Simulation summary

compound; case; method; remark; change in the slab's outward dipole per simulation cell from the unreacted surface to the products before desorption [e Å]
Ge(111), with one Cl on each top Ge atom; etch step F(g) → F (on the site's own Ge), with none of the surface's bonds parted (the first reaction of F• near the Ge-Ge back bond of (*Ge)3GeCl), 1.25 nm² cell; r2SCAN+rVV10; a state is metallic, and so sensitive to the k-mesh; -0.07